Calculated properties

Within r2SCAN+rVV10, an O atom (in O2; bonded to O, and to Si of the surface) of reacted O2 (turned into CH3O2 (with CH3 from the slab, on Si)) on SiO2(101) (α-cristobalite, 4.9 Si–CH3 nm⁻²) (surface coverage 0.61 nm⁻²) (remark: other products may be lower) is found to have a bond length O-O of 1.47 Å, a bond length O-Si (to the surface) of 1.66 Å and a height above the adsorbate-free surface's top heavy atom of -0.8 Å.
Within r2SCAN+rVV10, an O atom (bonded to O of the surface; accepting 2 H bonds from O) of adsorbed atomic O on hydroxylated MgO(111), with 13.1 bridging OH per nm² (coverage 1.09 per nm²) (remark: at best metastable, as a reacted form is lower) is found to have a bond length O-O (to the surface) of 1.50 Å, a shortest hydrogen-bond length from H to its acceptor (accepted from O) of 1.90 Å and a height above the adsorbate-free surface's top heavy atom of 1.5 Å.
Within DFT (r2SCAN), a pair made of interstitial oxygen and a titanium-for-hafnium substitution (O_i–Ti_Hf) in monoclinic hafnia (defect charge 0, O site with CN = 3, C1 point symmetry) is found to have a bond length O-O (at the defect) of 1.478 Å and a net spin moment of 0 μB.
Within DFT (r2SCAN), interstitial oxygen (O_i) in c-indium(III) oxide (C1-symmetric defect with net charge 0) is found to have a bond length O-O (at the defect) of 1.492 Å and a net spin moment of 0 μB.
A pair made of interstitial oxygen and interstitial oxygen (O_i–O_i) in α-aluminum oxide (C2-symmetric defect with net charge 0) was studied in HSE06 at r2SCAN's lattice (remark: the structure may be metastable in r2SCAN), where its bond length O-O (the 2nd shortest at the defect) equals 1.346 Å and its bond length O-O (the shortest at the defect) equals 1.346 Å.
An O atom (bonded to 2 O) of intact adsorbed O3 on bare Cu(111) (coverage 1.14 per nm²) was studied in r2SCAN+rVV10 (remark: at best metastable, as a reacted form is lower), where its bond length O-O equals 1.43 Å and its height above the adsorbate-free surface's top heavy atom equals 2.4 Å.
Interstitial oxygen (O_i) in cassiterite (stannic oxide) (C2-symmetric defect with net charge 0) was studied in PBEsol at r2SCAN's lattice, where its bond length O-O (at the defect) equals 1.495 Å.
Within RPBE at r2SCAN's lattice, a pair made of interstitial oxygen and a zirconium-for-gallium substitution (O_i–Zr_Ga) in beta-gallium(III) oxide (q = +1, 6-coordinate Ga and 3-coordinate O sites, point group C1) (remark: the structure may be metastable in r2SCAN) is found to have a bond length O-O (at the defect, 80-site cell, one k-point) of 1.548 Å.